| Formula | Symmetry | Theory | Distance to the next valence band of its spin [eV] |
|---|---|---|---|
| Ba$_{5}$InTe$_{6}$ | C2/m, No. 12 | r²SCAN+rVV10 | 0.64 |